Computed values

When a free-standing (010) film of 6 cation layers cut from monoclinic (P21/c) ZrO2 (with 2 × (O replaced by 2 F) on each face per 27 Å² cell) is calculated with one-shot HSE06 on r2SCAN+rVV10 orbitals and geometries (remark: not checked against measurements; the k-mesh can miss a band edge), the ionization energy averaged over both surfaces is 9.85 eV, the electron affinity χ (two-surface average) is 4.36 eV and the theoretical band-gap energy (counting any surface states) is 5.49 eV.
We ran one-shot HSE06 on r2SCAN+rVV10 orbitals and geometries on an isolated slab with 6 metal-atom layers built from bulk P42/nmc Hf0.5Zr0.5O2 in the (001) orientation (indexed on a 3.6 × 3.6 × 5.2 Å cell, Hf and Zr in alternate planes, at +1.5% biaxial strain, bare, held to its symmetry) (remark: not checked against measurements; keeps its phase only while its symmetry is held; the k-mesh can miss a band edge) and found that its ionization energy averaged over both surfaces is 8.19 eV, its electron affinity χ (two-surface average) is 3.01 eV and its theoretical band-gap energy (counting any surface states) is 5.18 eV.
We ran HSE06 on r2SCAN+rVV10 geometries on a substrate-free HfO2 film 7 cation layers thick, cut parallel to the (100) plane of the monoclinic P21/c crystal (nothing adsorbed on either face) (remark: not checked against measurements; the k-mesh can miss a band edge) and found that its ionization potential (IP) at the face with the higher vacuum level is 8.25 eV, its ionisation potential referenced to the lower of the two faces' vacuum levels is 7.99 eV, its electron affinity E_ea of the termination with the higher vacuum energy is 2.98 eV, its EA (lower-vacuum-level face) is 2.72 eV and its theoretical band-gap energy (counting any surface states) is 5.27 eV.